Relaxed structures from a DFT study of Ge3N4 (P63/m); β-Si3N4-type structure, in shear on (0001) along [-12-10]

They can include metastable forms, forms that only their symmetry keeps from distorting, and reference structures, such as a clean host or a free molecule. Many lattices were held, and may come from another functional.

The crystal (Ge3N4), relaxed in r2SCAN with the lattice free:
{"group": "P6_3/m", "cell": {"a": 8.057, "c": 3.087}, "sites": [["Ge", "6h", 0.1703, 0.764, 0.25], ["N", "2c", "1/3", "2/3", 0.25], ["N", "6h", 0.0269, 0.6965, 0.75]]}

The crystal (Ge3N4), relaxed in r2SCAN with its shear strain held at 1.4% and its other strains free:
{"group": "P-1", "cell": {"a": 3.087, "b": 8.057, "c": 8.058, "alpha": 60.02, "beta": 89.2, "gamma": 89.6}, "sites": [["Ge", "2i", 0.2463, 0.7641, 0.4065], ["Ge", "2i", 0.248, 0.4063, 0.8295], ["Ge", "2i", 0.2557, 0.8296, 0.7643], ["N", "2i", 0.2447, 0.027, 0.3033], ["N", "2i", 0.2499, "2/3", 0.6668], ["N", "2i", 0.2501, 0.3035, 0.6694], ["N", "2i", 0.2553, 0.6697, 0.0271]]}

The crystal (Ge3N4), relaxed in r2SCAN with its shear strain held at 3.5% and its other strains free:
{"group": "P-1", "cell": {"a": 3.087, "b": 8.054, "c": 8.057, "alpha": 60.09, "beta": 89.0, "gamma": 87.99}, "sites": [["Ge", "2i", 0.2415, 0.4069, 0.764], ["Ge", "2i", 0.2453, 0.8289, 0.4069], ["Ge", "2i", 0.2626, 0.7651, 0.8296], ["N", "2i", 0.238, 0.3023, 0.0269], ["N", "2i", 0.2495, 0.6686, 0.3043], ["N", "2i", 0.2496, 0.667, 0.6672], ["N", "2i", 0.263, 0.0276, 0.6693]]}

The crystal (Ge3N4), relaxed in r2SCAN with its shear strain held at 7% and its other strains free:
{"group": "P-1", "cell": {"a": 3.087, "b": 8.044, "c": 8.055, "alpha": 60.26, "beta": 88.01, "gamma": 85.99}, "sites": [["Ge", "2i", 0.2328, 0.408, 0.7633], ["Ge", "2i", 0.2405, 0.8283, 0.408], ["Ge", "2i", 0.2761, 0.7662, 0.8302], ["N", "2i", 0.2253, 0.3006, 0.0262], ["N", "2i", 0.2487, 0.6678, 0.6681], ["N", "2i", 0.2493, 0.6669, 0.306], ["N", "2i", 0.2761, 0.0281, 0.669]]}

The crystal (Ge3N4), relaxed in r2SCAN with its shear strain held at 10.5% and its other strains free:
{"group": "P-1", "cell": {"a": 3.088, "b": 8.031, "c": 8.058, "alpha": 60.44, "beta": 87.06, "gamma": 83.97}, "sites": [["Ge", "2i", 0.2233, 0.4091, 0.7629], ["Ge", "2i", 0.2361, 0.8277, 0.409], ["Ge", "2i", 0.2891, 0.7671, 0.8307], ["N", "2i", 0.2129, 0.2987, 0.0254], ["N", "2i", 0.2456, 0.6688, 0.6691], ["N", "2i", 0.25, 0.6652, 0.3077], ["N", "2i", 0.2891, 0.0284, 0.6689]]}

The crystal (Ge3N4), relaxed in r2SCAN with its shear strain held at 14% and its other strains free:
{"group": "P-1", "cell": {"a": 3.09, "b": 8.012, "c": 8.065, "alpha": 60.64, "beta": 86.09, "gamma": 81.96}, "sites": [["Ge", "2i", 0.2145, 0.4105, 0.7623], ["Ge", "2i", 0.2304, 0.8273, 0.4102], ["Ge", "2i", 0.3038, 0.768, 0.8315], ["N", "2i", 0.1995, 0.2966, 0.0242], ["N", "2i", 0.2412, 0.6705, 0.6702], ["N", "2i", 0.25, 0.6632, 0.3096], ["N", "2i", 0.3034, 0.0287, 0.6688]]}

The crystal (Ge3N4), relaxed in r2SCAN with its shear strain held at 17.5% and its other strains free:
{"group": "P-1", "cell": {"a": 3.091, "b": 7.985, "c": 8.075, "alpha": 60.87, "beta": 85.03, "gamma": 79.93}, "sites": [["Ge", "2i", 0.2051, 0.4123, 0.7617], ["Ge", "2i", 0.2205, 0.827, 0.4112], ["Ge", "2i", 0.32, 0.7685, 0.8323], ["N", "2i", 0.1856, 0.2949, 0.0226], ["N", "2i", 0.2325, 0.6732, 0.6712], ["N", "2i", 0.2501, 0.6605, 0.312], ["N", "2i", 0.3212, 0.0286, 0.6693]]}

The crystal (Ge3N4), relaxed in r2SCAN with its shear strain held at 21% and its other strains free:
{"group": "P-1", "cell": {"a": 3.093, "b": 7.895, "c": 8.092, "alpha": 116.34, "beta": 96.05, "gamma": 100.43}, "sites": [["Ge", "2i", 0.0373, 0.827, 0.5869], ["Ge", "2i", 0.1063, 0.7687, 0.1667], ["Ge", "2i", 0.3897, 0.5862, 0.761], ["N", "2i", 0.0924, 0.3424, 0.3148], ["N", "2i", 0.1057, 0.3231, 0.6728], ["N", "2i", 0.3675, 0.0283, 0.3305], ["N", "2i", 0.4641, 0.2928, 0.9795]]}

The crystal (Ge3N4), relaxed in r2SCAN with its shear strain held at 24.5% and its other strains free:
{"group": "P-1", "cell": {"a": 3.094, "b": 7.733, "c": 8.125, "alpha": 115.85, "beta": 97.43, "gamma": 98.67}, "sites": [["Ge", "2i", 0.0209, 0.8267, 0.5853], ["Ge", "2i", 0.1328, 0.7679, 0.1672], ["Ge", "2i", 0.3987, 0.5853, 0.7616], ["N", "2i", 0.0962, 0.3466, 0.318], ["N", "2i", 0.1267, 0.3177, 0.6746], ["N", "2i", 0.3902, 0.0284, 0.3305], ["N", "2i", 0.4419, 0.2902, 0.9812]]}

The crystal (Ge3N4), relaxed in r2SCAN with its shear strain held at 24.94% and its other strains free:
{"group": "P-1", "cell": {"a": 3.091, "b": 7.706, "c": 8.14, "alpha": 115.74, "beta": 97.76, "gamma": 98.44}, "sites": [["Ge", "2i", 0.0157, 0.8257, 0.585], ["Ge", "2i", 0.1411, 0.768, 0.1686], ["Ge", "2i", 0.4013, 0.5857, 0.7629], ["N", "2i", 0.0971, 0.3481, 0.3184], ["N", "2i", 0.136, 0.3163, 0.6751], ["N", "2i", 0.3957, 0.0293, 0.3309], ["N", "2i", 0.4358, 0.289, 0.9807]]}

The crystal (Ge3N4), relaxed in PBEsol with the lattice free:
{"group": "P6_3/m", "cell": {"a": 8.053, "c": 3.083}, "sites": [["Ge", "6h", 0.1695, 0.7629, 0.25], ["N", "2c", "1/3", "2/3", 0.25], ["N", "6h", 0.0259, 0.6955, 0.75]]}

The crystal (Ge3N4), relaxed in PBEsol with its shear strain held at 1.4% and its other strains free:
{"group": "P-1", "cell": {"a": 3.083, "b": 8.052, "c": 8.053, "alpha": 60.01, "beta": 89.6, "gamma": 89.2}, "sites": [["Ge", "2i", 0.2465, 0.4066, 0.7629], ["Ge", "2i", 0.2483, 0.8305, 0.4066], ["Ge", "2i", 0.2552, 0.7629, 0.8306], ["N", "2i", 0.2451, 0.3044, 0.0258], ["N", "2i", 0.2498, 0.6696, 0.3046], ["N", "2i", 0.25, 0.6667, 0.6667], ["N", "2i", 0.2551, 0.0259, 0.6696]]}

The crystal (Ge3N4), relaxed in PBEsol with its shear strain held at 3.5% and its other strains free:
{"group": "P-1", "cell": {"a": 3.083, "b": 8.05, "c": 8.053, "alpha": 60.04, "beta": 89.0, "gamma": 87.99}, "sites": [["Ge", "2i", 0.2413, 0.4069, 0.7627], ["Ge", "2i", 0.2457, 0.8304, 0.4069], ["Ge", "2i", 0.2631, 0.7632, 0.8306], ["N", "2i", 0.2377, 0.304, 0.0257], ["N", "2i", 0.2496, 0.6692, 0.305], ["N", "2i", 0.2499, 0.6668, 0.6669], ["N", "2i", 0.2628, 0.026, 0.6696]]}

The crystal (Ge3N4), relaxed in PBEsol with its shear strain held at 7% and its other strains free:
{"group": "P-1", "cell": {"a": 3.083, "b": 8.041, "c": 8.051, "alpha": 60.19, "beta": 88.01, "gamma": 85.99}, "sites": [["Ge", "2i", 0.2322, 0.4078, 0.7622], ["Ge", "2i", 0.241, 0.8299, 0.4078], ["Ge", "2i", 0.2766, 0.7641, 0.8311], ["N", "2i", 0.2249, 0.3022, 0.0251], ["N", "2i", 0.2488, 0.6675, 0.6678], ["N", "2i", 0.2497, 0.6677, 0.3066], ["N", "2i", 0.2759, 0.0264, 0.6693]]}

The crystal (Ge3N4), relaxed in PBEsol with its shear strain held at 10.5% and its other strains free:
{"group": "P-1", "cell": {"a": 3.084, "b": 8.027, "c": 8.053, "alpha": 60.4, "beta": 87.03, "gamma": 83.98}, "sites": [["Ge", "2i", 0.2229, 0.4092, 0.7614], ["Ge", "2i", 0.2356, 0.8293, 0.409], ["Ge", "2i", 0.2909, 0.7653, 0.8318], ["N", "2i", 0.2116, 0.3, 0.0241], ["N", "2i", 0.2456, 0.6688, 0.6689], ["N", "2i", 0.2499, 0.6655, 0.3087], ["N", "2i", 0.2899, 0.0268, 0.6692]]}

The crystal (Ge3N4), relaxed in PBEsol with its shear strain held at 14% and its other strains free:
{"group": "P-1", "cell": {"a": 3.085, "b": 8.006, "c": 8.058, "alpha": 60.64, "beta": 86.04, "gamma": 81.96}, "sites": [["Ge", "2i", 0.2133, 0.4109, 0.7606], ["Ge", "2i", 0.2289, 0.8287, 0.4103], ["Ge", "2i", 0.3059, 0.7663, 0.8327], ["N", "2i", 0.198, 0.2977, 0.0228], ["N", "2i", 0.2393, 0.6708, 0.6702], ["N", "2i", 0.2505, 0.663, 0.3112], ["N", "2i", 0.305, 0.0271, 0.6693]]}

The crystal (Ge3N4), relaxed in PBEsol with its shear strain held at 17.5% and its other strains free:
{"group": "P-1", "cell": {"a": 3.085, "b": 7.975, "c": 8.067, "alpha": 60.92, "beta": 85.0, "gamma": 79.93}, "sites": [["Ge", "2i", 0.2033, 0.4129, 0.7599], ["Ge", "2i", 0.2201, 0.8283, 0.4117], ["Ge", "2i", 0.323, 0.767, 0.8337], ["N", "2i", 0.1833, 0.2955, 0.0211], ["N", "2i", 0.2283, 0.6737, 0.6716], ["N", "2i", 0.2512, 0.6599, 0.314], ["N", "2i", 0.3221, 0.0272, 0.6697]]}

The crystal (Ge3N4), relaxed in PBEsol with its shear strain held at 21% and its other strains free:
{"group": "P-1", "cell": {"a": 3.086, "b": 7.884, "c": 8.084, "alpha": 116.24, "beta": 96.21, "gamma": 100.39}, "sites": [["Ge", "2i", 0.0356, 0.828, 0.587], ["Ge", "2i", 0.1117, 0.7671, 0.166], ["Ge", "2i", 0.3919, 0.5853, 0.7597], ["N", "2i", 0.0925, 0.344, 0.3171], ["N", "2i", 0.1127, 0.3218, 0.6729], ["N", "2i", 0.3694, 0.0274, 0.3298], ["N", "2i", 0.4594, 0.2932, 0.9806]]}

The crystal (Ge3N4), relaxed in PBEsol with its shear strain held at 22.75% and its other strains free:
{"group": "P-1", "cell": {"a": 3.083, "b": 7.798, "c": 8.104, "alpha": 115.92, "beta": 97.02, "gamma": 99.5}, "sites": [["Ge", "2i", 0.025, 0.8275, 0.5864], ["Ge", "2i", 0.1289, 0.7667, 0.167], ["Ge", "2i", 0.3971, 0.5848, 0.7606], ["N", "2i", 0.095, 0.3471, 0.319], ["N", "2i", 0.1291, 0.3181, 0.6739], ["N", "2i", 0.383, 0.0279, 0.3294], ["N", "2i", 0.4458, 0.2914, 0.9813]]}

The crystal (Ge3N4), relaxed in PBEsol with its shear strain held at 23.19% and its other strains free:
{"group": "P-1", "cell": {"a": 3.08, "b": 7.773, "c": 8.116, "alpha": 115.78, "beta": 97.41, "gamma": 99.25}, "sites": [["Ge", "2i", 0.0188, 0.827, 0.5864], ["Ge", "2i", 0.1383, 0.7663, 0.1682], ["Ge", "2i", 0.3995, 0.5848, 0.7613], ["N", "2i", 0.0964, 0.3488, 0.3198], ["N", "2i", 0.1395, 0.3163, 0.6743], ["N", "2i", 0.3894, 0.0284, 0.3292], ["N", "2i", 0.4389, 0.2906, 0.9812]]}

The crystal (Ge3N4), relaxed in RPBE with the lattice free:
{"group": "P6_3/m", "cell": {"a": 8.175, "c": 3.131}, "sites": [["Ge", "6h", 0.1718, 0.7657, 0.25], ["N", "2c", "1/3", "2/3", 0.25], ["N", "6h", 0.0285, 0.6981, 0.75]]}

The crystal (Ge3N4), relaxed in RPBE with its shear strain held at 1.4% and its other strains free:
{"group": "P-1", "cell": {"a": 3.131, "b": 8.175, "c": 8.175, "alpha": 60.0, "beta": 89.2, "gamma": 89.6}, "sites": [["Ge", "2i", 0.2469, 0.7658, 0.4061], ["Ge", "2i", 0.2482, 0.4061, 0.8281], ["Ge", "2i", 0.2549, 0.8281, 0.7658], ["N", "2i", 0.2453, 0.0285, 0.3018], ["N", "2i", 0.2497, 0.3019, 0.6695], ["N", "2i", 0.25, 0.6667, 0.6667], ["N", "2i", 0.255, 0.6696, 0.0286]]}

The crystal (Ge3N4), relaxed in RPBE with its shear strain held at 3.5% and its other strains free:
{"group": "P-1", "cell": {"a": 3.131, "b": 8.172, "c": 8.175, "alpha": 60.04, "beta": 89.0, "gamma": 87.99}, "sites": [["Ge", "2i", 0.2418, 0.4063, 0.7657], ["Ge", "2i", 0.2456, 0.828, 0.4063], ["Ge", "2i", 0.2627, 0.766, 0.8283], ["N", "2i", 0.2379, 0.3014, 0.0284], ["N", "2i", 0.2496, 0.6692, 0.3022], ["N", "2i", 0.25, 0.6669, 0.6669], ["N", "2i", 0.2625, 0.0286, 0.6695]]}

The crystal (Ge3N4), relaxed in RPBE with its shear strain held at 7% and its other strains free:
{"group": "P-1", "cell": {"a": 3.132, "b": 8.165, "c": 8.176, "alpha": 60.17, "beta": 88.02, "gamma": 85.99}, "sites": [["Ge", "2i", 0.2333, 0.4071, 0.7652], ["Ge", "2i", 0.241, 0.8276, 0.4072], ["Ge", "2i", 0.2753, 0.7668, 0.8287], ["N", "2i", 0.226, 0.2998, 0.0279], ["N", "2i", 0.249, 0.6674, 0.6676], ["N", "2i", 0.2495, 0.668, 0.3036], ["N", "2i", 0.2751, 0.029, 0.6692]]}

The crystal (Ge3N4), relaxed in RPBE with its shear strain held at 10.5% and its other strains free:
{"group": "P-1", "cell": {"a": 3.133, "b": 8.149, "c": 8.178, "alpha": 60.36, "beta": 87.03, "gamma": 83.98}, "sites": [["Ge", "2i", 0.2245, 0.4083, 0.7646], ["Ge", "2i", 0.2356, 0.827, 0.4084], ["Ge", "2i", 0.2892, 0.7678, 0.8294], ["N", "2i", 0.2131, 0.2977, 0.0269], ["N", "2i", 0.2462, 0.6686, 0.6687], ["N", "2i", 0.2496, 0.6661, 0.3056], ["N", "2i", 0.2888, 0.0293, 0.669]]}

The crystal (Ge3N4), relaxed in RPBE with its shear strain held at 14% and its other strains free:
{"group": "P-1", "cell": {"a": 3.135, "b": 8.128, "c": 8.184, "alpha": 60.6, "beta": 86.05, "gamma": 81.96}, "sites": [["Ge", "2i", 0.2151, 0.4098, 0.7638], ["Ge", "2i", 0.2295, 0.8266, 0.4096], ["Ge", "2i", 0.3035, 0.7687, 0.8303], ["N", "2i", 0.2001, 0.2955, 0.0256], ["N", "2i", 0.24, 0.6705, 0.6698], ["N", "2i", 0.2504, 0.6638, 0.3079], ["N", "2i", 0.303, 0.0295, 0.6691]]}

The crystal (Ge3N4), relaxed in RPBE with its shear strain held at 17.5% and its other strains free:
{"group": "P-1", "cell": {"a": 3.137, "b": 8.098, "c": 8.196, "alpha": 60.87, "beta": 85.03, "gamma": 79.94}, "sites": [["Ge", "2i", 0.2055, 0.4116, 0.7632], ["Ge", "2i", 0.2218, 0.8263, 0.411], ["Ge", "2i", 0.3192, 0.7694, 0.8313], ["N", "2i", 0.1864, 0.2933, 0.0239], ["N", "2i", 0.2301, 0.6732, 0.6711], ["N", "2i", 0.2512, 0.6611, 0.3103], ["N", "2i", 0.3188, 0.0296, 0.6693]]}

The crystal (Ge3N4), relaxed in RPBE with its shear strain held at 21% and its other strains free:
{"group": "P-1", "cell": {"a": 3.139, "b": 8.007, "c": 8.216, "alpha": 116.32, "beta": 96.13, "gamma": 100.45}, "sites": [["Ge", "2i", 0.036, 0.826, 0.5874], ["Ge", "2i", 0.109, 0.7695, 0.1682], ["Ge", "2i", 0.3913, 0.5869, 0.763], ["N", "2i", 0.0903, 0.3423, 0.3131], ["N", "2i", 0.1115, 0.3225, 0.6725], ["N", "2i", 0.3676, 0.0296, 0.3305], ["N", "2i", 0.4614, 0.2909, 0.978]]}

The crystal (Ge3N4), relaxed in RPBE with its shear strain held at 22.75% and its other strains free:
{"group": "P-1", "cell": {"a": 3.139, "b": 7.922, "c": 8.231, "alpha": 116.03, "beta": 96.82, "gamma": 99.58}, "sites": [["Ge", "2i", 0.0278, 0.8257, 0.5867], ["Ge", "2i", 0.1224, 0.7695, 0.1683], ["Ge", "2i", 0.3959, 0.5862, 0.7632], ["N", "2i", 0.0924, 0.345, 0.315], ["N", "2i", 0.1235, 0.3193, 0.6734], ["N", "2i", 0.379, 0.0299, 0.3302], ["N", "2i", 0.4503, 0.2891, 0.9789]]}

The crystal (Ge3N4), relaxed in RPBE with its shear strain held at 23.63% and its other strains free:
{"group": "P-1", "cell": {"a": 3.137, "b": 7.88, "c": 8.247, "alpha": 115.87, "beta": 97.33, "gamma": 99.12}, "sites": [["Ge", "2i", 0.0211, 0.8255, 0.5866], ["Ge", "2i", 0.1334, 0.7689, 0.1692], ["Ge", "2i", 0.3992, 0.5861, 0.7639], ["N", "2i", 0.0938, 0.3467, 0.3159], ["N", "2i", 0.134, 0.3172, 0.6738], ["N", "2i", 0.3868, 0.0302, 0.3299], ["N", "2i", 0.4418, 0.2882, 0.9791]]}

The crystal (Ge3N4), relaxed in RPBE with its shear strain held at 24.07% and its other strains free:
{"group": "P-1", "cell": {"a": 3.133, "b": 7.856, "c": 8.259, "alpha": 115.72, "beta": 97.78, "gamma": 98.86}, "sites": [["Ge", "2i", 0.0147, 0.825, 0.5866], ["Ge", "2i", 0.1434, 0.7685, 0.1705], ["Ge", "2i", 0.4018, 0.5862, 0.7646], ["N", "2i", 0.0951, 0.3484, 0.3168], ["N", "2i", 0.1448, 0.3155, 0.6743], ["N", "2i", 0.3934, 0.0307, 0.3297], ["N", "2i", 0.4346, 0.2873, 0.9791]]}
